At the DFT-HSE06 level, Ca2AlTaO6 (space group No. 14) shows a calculated bandgap energy of 5.88 eV.
At the r2SCAN+rVV10 level, Ca3Au2Bi2 (space group No. 65) shows a ΔE_f of -0.86 eV per atom.
At the r2SCAN+rVV10 level, CaMgSb2 (space group No. 62) shows a calculated bandgap energy of 0.00 eV.
At the DFT-r2SCAN level, the neutral V_O defect in Y4Ti3SnO14 (space group No. 166) (O-rich limit) shows a defect formation energy of 4.44 eV.
According to DFT-r2SCAN, TiFeCo4Si2 (space group P4/mmm) has a bulk elastic modulus of 223 GPa.
At the DFT-r2SCAN level, La2Ir2In (010) (space group No. 15) shows a workfunction of 3.21 eV.
According to DFT-r2SCAN, ScZr16Si7 (space group I422) has a theoretical density of 5.92 g/cm³, a decomposition energy ΔE_d (compound minus competing phases) of 59 meV per atom, an E_coh per atom of 5.99 eV per atom and a Fermi-level density of states of 0.61 per eV per atom.
At the r2SCAN+U level, Ca3Fe2Re2O12 (space group No. 1) shows a theoretical density of 5.83 g/cm³ and a decomposition energy ΔE_d (compound minus competing phases) of 29 meV per atom.
At the DFT-r2SCAN level, Fe4Ni3 (221) (space group No. 2) shows an E_ad of H using r²SCAN of -0.761 eV.
According to DFT-HSE06, Ca4Nb2O9 (space group P21/c) has a calculated minimum direct band gap of 5.07 eV, a calculated band gap in the presence of spin-orbit coupling of 5.03 eV, a theoretical density of 4.25 g/cm³ and a decomposition energy ΔE_d (compound minus competing phases) of -37 meV per atom.
At the DFT-r2SCAN level, Zr5ZnSn3 (space group No. 193) shows a magnetization M of 0.00 Bohr magnetons per atom.
At the r2SCANh level, Ag24(AsO4)(PO4)7 (space group No. 197) shows a calculated band gap in the presence of spin-orbit coupling of 1.38 eV, a theoretical density of 6.43 g/cm³ and a decomposition energy ΔE_d (compound minus competing phases) of 5 meV per atom.
At the r2SCAN+rVV10 level, Bi2Se (space group No. 164) shows an atomic volume of 31.8 Å3/atom.
At the r2SCAN+U level, a neutral V vacancy in orthorhombic CaVO3 (space group Pnma) (V-rich) shows a defect formation energy of 5.05 eV.
At the the study of adsorption in HSE06+D4 (starting from r2SCAN+rVV10's structures) level, Ca2SnS4 (100) (space group No. 62) shows a hydrogen adsorption energy E_ads at the HSE06-D4 level of 0.81 eV.
According to RPBE, BaAl2Si2 (001) (space group No. 139) has a ΔE_H (RPBE) of 0.23 eV.
At the r2SCAN+D4 level, BiSc3S6 (space group No. 11) shows an atomic volume of 20.7 Å3/atom.
At the r2SCAN+rVV10 level, Sr7In3N2 (space group No. 65) shows a largest local moment of 0.21 Bohr magnetons, a magnetisation μ_0M of 0.00 T, a modulus of the electron spin polarization P(E_F) of 0.00 % and a magnetic energy difference ΔE = E_other − E_FM (lowest-energy other order) of -18 meV per magnetic atom.
According to G₀W₀@r2SCAN, BiAl2Se4 (space group No. 126) (start: r²SCAN) has a minimum over k of E_c(k) − E_v(k) in r2SCAN-based G0W0 of 3.47 eV and an offset of the smallest direct gap above the band gap in G0W0 starting from r2SCAN of 0.05 eV.
At the optB86b-vdW level, Ta2Se (space group No. 129) shows a ΔE_f of -0.46 eV per atom.
According to r2SCAN+rVV10, Pt2Mo-type MoNi2 (space group Immm) has a bulk elastic modulus of 264 GPa.
According to r2SCAN+rVV10, the (110) surface of Gd3Ga5O12 (space group Ia-3d) has a surface energy of 2.21 J/m^2.
According to RPBE, Pd13B2 (space group No. 2) has a ΔE_H (RPBE) of -0.36 eV and a RPBE adsorption energy of OH of -0.35 eV.
At the r2SCAN+rVV10 level, Mn5GeSi2 (010) (space group No. 38) shows a workfunction of 4.83 eV.
According to DFT-r2SCAN, Zr13Zn2 (space group No. 2) has a shear modulus G of 39 GPa and a tensile modulus of 104 GPa.
At the DFT-HSE06 level, Bi16O16(SO3)7(SeO3) (space group No. 1) shows a magnetization M of 0.00 Bohr magnetons per atom.
According to DFT-r2SCAN, Tm3Ag3Sb4 (space group No. 220) (remark: 4f moments left out) has a magnetization M of 0.00 Bohr magnetons per atom.
According to DFT-r2SCAN, GdCuIn (space group No. 189) has a ΔE_f of -0.46 eV per atom.
According to DFT-r2SCAN, Ba3Y2F12 (space group No. 127) has a theoretical density of 5.09 g/cm³, a decomposition energy ΔE_d (compound minus competing phases) of 30 meV per atom and an E_coh per atom of 5.80 eV per atom.
At the DFT-r2SCAN level, Y16Zn7CrS32 (100) (space group No. 215) (remark: may be polar) shows a surface energy of 0.74 J/m^2.
At the DFT-r2SCAN level, BaSi2 (space group No. 191) shows a Wulff shape elongation of 1.48, a flatness of the crystal's equilibrium form of 1, a Wulff area ratio A_{hkl}/A_total for the dominant form of 56 %, a weighted surface energy γ̄ (Wulff shape) of 0.39 J/m^2, an E_f of a 5 nm nanoparticle of -0.314 eV per atom and a sphericity (Wulff construction) of 0.91.
At the DFT-r2SCAN level, CaRh2Ge2 (105) (space group No. 139) shows a surface energy of 1.22 J/m^2.